DFT results

r²SCAN+D3(BJ) run on GaB7N8 (space group Imm2), at 1.5 GPa finished: computed smallest direct gap = 2.108 eV
PBE run on Mg8S7Se (space group P3m1) finished: computed smallest direct gap = 2.614 eV
PBE0@PBE run on cubic perovskite CsCdF3 (space group Pm-3m) finished: computed smallest direct gap = 7.512 eV
LDA run on MgCdCo4O8 (space group F-43m) finished: computed smallest direct gap = 0.365 eV
HSE06@PBE run on NaBiSn2O6 (space group C2/m) finished: computed smallest direct gap = 3.374 eV
HSE06@PBE run on PbCdSSe (space group R3m), at 4 GPa finished: computed smallest direct gap = 1.377 eV
PBE0@PBE run on HfZrS4, free-standing 2D crystal, +3% equibiaxial in-plane strain finished: computed smallest direct gap = 3.285 eV
PBEsol run on anosovite-type tritantalum pentanitride, (001) plane strained biaxially by +1.6% finished: computed smallest direct gap = 1.329 eV
r2SCAN run on In5GaN6 (space group P3m1) (remark: doubtful: the gap is so narrow that the bands may be crossed or inverted) finished: computed smallest direct gap = 0.078 eV
revPBE run on disodium metasilicate (space group Cmc21), (010) plane strained biaxially by -2.4% finished: computed smallest direct gap = 4.646 eV
PBE0 run on SnSiO4 (space group Pnc2), sheared by +2.25% between the [001] and [010] axes finished: computed smallest direct gap = 4.653 eV
PBE run on Pb3SnS4 (space group P4/mmm) (remark: doubtful: the gap is so narrow that the bands may be crossed or inverted) finished: computed smallest direct gap = 0.040 eV
PBE run on MgCdZn4O6 (space group P3m1) finished: computed smallest direct gap = 0.352 eV
HSE06 run on ScInN2 (space group P3m1) finished: computed smallest direct gap = 2.511 eV
HSE06@PBE run on Bi4PO4Cl (space group C2/m), (001) plane strained biaxially by -1% finished: computed smallest direct gap = 0.932 eV
optB88-vdW run on Al5GaSb6 (space group P31m) finished: computed smallest direct gap = 0.809 eV